* BeHgPbSe4 (space group Ama2): MS2 N(E) within ~0.4 eV of EF 0.302 states/eV per atom